Simulation summary

r2SCAN+rVV10 gives LiGeSi₃As₄ in No. 8 a calculated band gap of 1.57 eV. HSE06 predicts that DyCuO₂ in No. 166 (remark: 4f levels left out) has a calculated band gap of 3.92 eV. G₀W₀@r2SCAN predicts that ordered CsGa₀.₅Al₀.₅Te₂ in No. 15 has a calculated E_g (G0W0) of 3.08 eV. r2SCAN predicts that Tl₂Ba₃O₆ in No. 139 has a volume per atom of 18.4 Å^3/atom. r2SCAN predicts that half-Heusler HoPdSb has a volume per atom of 23.3 Å^3/atom. r2SCAN gives MnReO₅ in No. 14 a ΔH_f of -1.81 eV atom⁻¹. the RPA on parting layers (on PBEsol's orbitals, with r2SCAN+rVV10's spacing and relaxation) predicts that SiPCl in No. 160 has an exfoliation energy in the random phase approximation of 10.9 meV/Å^2. r2SCAN predicts that Tl₂Zr₄N₃ in No. 164 has a total magnetic moment per atom of 0.00 μB per atom. r2SCAN+rVV10 predicts that Ag3BiF6 in P21/c has a shear modulus μ of 8 GPa and an E-modulus of 23 GPa. r2SCAN predicts that Sc₃TiC₂ in No. 115 has a bulk modulus B_0 of 97 GPa. r2SCAN+U predicts that Tl₂CoTeO₇ in No. 74 (remark: the crystal is unstable) has a reaction energy for O₂ evolution of 1.41 eV per molecule. r2SCAN gives interstitial H in LiPtAl2 in Fm-3m a binding energy for single-H insertion of -0.93 eV, an excess volume of the cell with one added H atom over the pristine cell of 4.8 Å3 and a ΔM_tot of the cell on adding one H atom of 0.00 μ_B. r2SCAN+rVV10 predicts that Ba2PtGe2Si in Pmm2 has a mass density of 6.76 g/cm3, a ΔE vs. competing phases of 109 meV per atom, a cohesive energy (E_coh) of 4.66 eV atom⁻¹ and a DOS(E_F) of 0.48 per eV per atom. LDA predicts that Mn4Pt5 in I4/mmm has a volume per atom of 13.4 Å^3/atom. r2SCAN gives RuIr₂O₆ in No. 136 a bulk modulus B_0 of 284 GPa. r2SCAN gives a (201)-oriented surface of ε-Cu₃Sn in No. 59 a vacuum work function of 4.46 eV.